[rev-vdW-DF2] CoNiGa2 (space group P4/mmm, No. 123), P4/mmm ordering, 33% unlike pairs: theoretical bandgap = 0.00 eV
[HSE06] Ca3Ga3Si2SbO14 (space group P321, No. 150), +3% (0001) biaxial strain: volume = 12.9 Å³ per atom
[HSE06] LiNbPtZn (space group F-43m): theoretical bandgap = 0.91 eV
[PBEsol] Ni5Au2Sb (space group I4/mmm, No. 139), in the unit cell of Ni5Mn2Sb: incompressibility = 326 GPa
[HSE06+D3] ordered In0.125Ga0.875Se0.625S0.375 (space group P3m1, No. 156), -4.5% (0001) biaxial strain: unit-cell parameter a = 3.561 Å, cell parameter along the c axis = 33.21 Å, ρ = 4.981 g/cc, mean nearest-neighbor separation = 2.389 Å, min. Ga–1NN distance = 2.322 Å, largest Ga–ligand distance in the first coordination shell = 2.611 Å
[PBEsol] GdPd2P2 (space group I4/mmm), on the lattice of GdNi2P2: mean nearest-neighbor separation = 2.332 Å, ⟨dNN⟩ (Pd site, 4-fold coordination) = 2.325 Å
[PBEsol] Ba2SbBr (space group R-3m): electron band mass = 0.38 m0
[WC] Pd4CuAgSn2 (space group P4/nmm, No. 129), at 16 gigapascals: DOS within ~0.4 eV of EF = 0.368 states/eV per atom
[PBEsol] Mn3Al2Si (space group Cmmm): ρ = 5.627 g/cc, mean nearest-neighbor separation = 2.507 Å, unit-cell parameter a = 3.808 Å, lattice parameter b = 11.33 Å, cell parameter along the c axis = 3.378 Å, ⟨dNN⟩ (Si site, 12-fold coordination) = 2.569 Å
[PBEsol] Pt3In (space group I4/mmm, No. 139): elastic constant C13 = 203.7 GPa, elastic constant C33 = 273.5 GPa, elastic constant C44 = 74.81 GPa, Poisson's ratio (Hill) = 0.384, polycrystalline P-wave velocity = 4.054 km s⁻¹, aggregate shear-wave velocity VS = 1.760 km s⁻¹
[r2SCAN] Co3Zn2Ge (space group P-3m1): volume = 11.4 Å³ per atom
[LDA] C10H24Cu2N4O8 (space group P-1, No. 2) (remark: not the ground state; doubtful): orientationally averaged effective hole mass (harmonic average) = 2.489 m0